{"formula": "a-Al₂O₃ (7.2 OH/nm²)", "case": "N atom (in C8H25MoN4; bonded to 2 C and Mo; one of 2 alike) of reacted Mo(NMe2)4 (turned into C8H25MoN4 (with H from the slab, on O)), adsorption density 0.90 nm⁻²", "xc": "r2SCAN on r2SCAN+rVV10 geometries", "remark": "one small patch, and a learned potential made the glass; the surface is metastable, as it has a lower form; other products may be lower", "Bader charge of N (ground state) [e]": -1.16, "Bader charge of N (with the core hole, counting its charge) [e]": -1.16, "adsorbate's gain of Bader electrons with the core hole (which overstates the charge transfer)": 0.16, "range of the initial-state N 1s shifts over the like atoms (highest less lowest) [eV]": 0.09}
{"formula": "β-silicon nitride", "case": "boron–vacancy complex (B_{Si}–V_{N}), charge 0, on the N site with 3 Si at 1.73 Å, atom: N with 1 B at 1.47 Å and 2 Si at 1.76 Å, 1.5 Å from the defect", "xc": "r²SCAN", "remark": "the vacancy's electrons may be shared out unevenly", "Bader charge of N (ground state) [e]": -2.28, "change in the Bader charge of N (from the perfect crystal) [e]": 0.03}
{"formula": "AlN(10-10), with one NH2 on each top Al and one H on each top N", "case": "N atom (in H4HfN2; bonded to 2 H and Hf; accepting an H bond from N; one of 2 alike) of the adsorbed product of the step N-H* + N-Hf(NH2)3* → (N)2Hf(NH2)2* + NH3 (earlier: HfCl4 binds at N-H and loses Cl as HCl, then NH3 replaces the grafted group's Cl with NH2, releasing HCl (three times)), coverage 1.08 per nm²", "xc": "r2SCAN on r2SCAN+rVV10 geometries", "remark": "the product may have lower forms", "Bader charge of N (ground state) [e]": -1.41, "Bader charge of N (with the core hole, counting its charge) [e]": -1.29, "adsorbate's gain of Bader electrons with the core hole (which overstates the charge transfer)": 0.25}
{"formula": "silanol-terminated SiO₂ (α-cristobalite, (101) face) with 4.9 single ≡Si–OH sites per nm²", "case": "N atom (in C7H13HfN2; bonded to 2 C and Hf; accepting an H bond from O) of the adsorbed product of the step O-Hf(C5H5)(NMe2)2* + NH3 → O-Hf(C5H5)(NH2)(NMe2)* + HNMe2 (earlier: HfCp(NMe2)3 binds at O-H and loses NMe2 as HNMe2), adsorption density 0.61 nm⁻²", "xc": "r2SCAN on r2SCAN+rVV10 geometries", "remark": "the product may have lower forms", "Bader charge of N (ground state) [e]": -1.28, "Bader charge of N (with the core hole, counting its charge) [e]": -1.20, "adsorbate's gain of Bader electrons with the core hole (which overstates the charge transfer)": 0.13}
{"formula": "Mo(110)-(2×1) with 0.5 ML of O in threefold hollow sites", "case": "N atom (bonded to H and 2 C, and to Mo of the surface; donating an H bond to O) of intact adsorbed HNMe2, adsorption density 0.89 nm⁻²", "xc": "r2SCAN on r2SCAN+rVV10 geometries", "Bader charge of N (ground state) [e]": -1.17, "Bader charge of N (with the core hole, counting its charge) [e]": -1.21, "adsorbate's gain of Bader electrons with the core hole (which overstates the charge transfer)": 0.33}
{"formula": "clean Si-Co-Si trilayer-terminated CoSi₂(111)", "case": "N atom (bonded to 2 C and Si) of intact adsorbed SiH(NMe2)3, adsorption density 0.91 nm⁻²", "xc": "r2SCAN on r2SCAN+rVV10 geometries", "remark": "at best metastable, as a reacted form is lower; the hole is probably overscreened in this small cell; a charge-transfer final state, so the main line may lie higher", "Bader charge of N (with the core hole, counting its charge) [e]": -1.33, "adsorbate's gain of Bader electrons with the core hole (which overstates the charge transfer)": 0.51}
{"formula": "clean TiN(100)", "case": "surface N atom (bonded to 5 Ti, and to Hf of the adsorbate; 0.2 Å above the adsorbate-free surface's top heavy atom) beside the adsorbed product of the step Hf(NEtMe)4 → Hf(NEtMe)3* + NEtMe*, adsorption density 0.86 nm⁻²", "xc": "r2SCAN on r2SCAN+rVV10 geometries", "remark": "the product may have lower forms; the hole is probably overscreened in this small cell", "Bader charge of N (with the core hole, counting its charge) [e]": -1.54}
{"formula": "amorphous HfO2 with 6.7 OH per nm²", "case": "N atom (in C8H25N4Sn; bonded to 2 C and Sn) of reacted Sn(NMe2)4 (turned into C8H25N4Sn (with H from the slab, on Hf and O)), coverage 0.84 per nm²", "xc": "r2SCAN on r2SCAN+rVV10 geometries", "remark": "one small patch, and a learned potential made the glass; other products may be lower", "Bader charge of N (ground state) [e]": -1.32, "Bader charge of N (with the core hole, counting its charge) [e]": -1.20, "adsorbate's gain of Bader electrons with the core hole (which overstates the charge transfer)": 0.15}
{"formula": "MIM structure with a monoclinic HfO₂(010) dielectric and TiN(001) electrodes", "case": "added N atom (bonded to 1 Ti at 1.90 Å and 2 Hf at 1.95 to 2.14 Å; 2.1 Å into the monoclinic HfO2(010) from the electrode's outer plane) at N on O's site (2.1 Å into the monoclinic HfO2(010) from the electrode's outer plane) in a stack", "xc": "r²SCAN", "remark": "one small model of the interface; the stack has a lower, rebuilt form; includes a wider rearrangement of the stack; atoms move off their sites", "Bader charge of N (ground state) [e]": -1.57, "gain of electrons on the atom with a core hole (in the bands within about 1 eV of the Fermi level)": 0.00}
{"formula": "GaN (gallium nitride)", "case": "phosphorus–gallium complex (P_{N}–Gaᵢ), charge state +1", "xc": "r²SCAN", "Bader charge of N (one atom 4.1 Å from the defect's centre) [e]": -1.60}
{"formula": "gaseous (tert-butylimido)tris(ethylmethylamido)tantalum (Ta(NtBu)(NEtMe)3)", "case": "N atom (bonded to C and Ta), single molecule in vacuum", "xc": "r2SCAN on r2SCAN+rVV10 geometries", "Bader charge of N (ground state) [e]": -1.30, "Bader charge of N (with the core hole, counting its charge) [e]": -1.15}
{"formula": "clean RuAl(110)", "case": "N atom (bonded to 2 C and Si, and to Ru of the surface; one of 2 alike) of intact adsorbed SiMe2(NMe2)2, adsorption density 1.00 nm⁻²", "xc": "r2SCAN on r2SCAN+rVV10 geometries", "Bader charge of N (ground state) [e]": -1.43}
{"formula": "clean NiAl(110)", "case": "N atom (in C6H18N3Si; bonded to 2 C and Si, and to Al of the surface; one of 2 alike) of reacted SiH(NMe2)3 (split into C6H18N3Si (on Al and Ni) and H (on Ni)), adsorption density 1.08 nm⁻²", "xc": "r2SCAN on r2SCAN+rVV10 geometries", "remark": "other products may be lower", "Bader charge of N (ground state) [e]": -1.57}
{"formula": "diamond-cubic Ge", "sg": "Fd-3m", "case": "N on Ge's site next to Sn on Ge's site, at the measured lattice, charge -1, atom: N with 2 Ge at 1.91 Å and 1 Sn at 2.14 Å, part of the defect", "xc": "r²SCAN", "Bader charge of N (ground state) [e]": -1.41}
{"formula": "bare Cu(111)", "case": "N atom (bonded to 2 C and Si, and to Cu of the surface; one of 2 alike) of intact adsorbed SiMe2(NMe2)2, coverage 1.14 per nm²", "xc": "r2SCAN on r2SCAN+rVV10 geometries", "remark": "the hole is probably overscreened in this small cell", "Bader charge of N (with the core hole, counting its charge) [e]": -1.31, "adsorbate's gain of Bader electrons with the core hole (which overstates the charge transfer)": 0.40}
{"formula": "bare Ru(0001)", "case": "N atom (in C2H6N; bonded to 2 C, and to 2 Ru of the surface) of reacted Ta(NMe2)5 (split into C8H24N4Ta (on Ru) and C2H6N (on Ru)), coverage 0.99 per nm²", "xc": "r2SCAN on r2SCAN+rVV10 geometries", "remark": "other products may be lower", "Bader charge of N (ground state) [e]": -1.08, "Bader charge of N (with the core hole, counting its charge) [e]": -1.13, "adsorbate's gain of Bader electrons with the core hole (which overstates the charge transfer)": 0.73}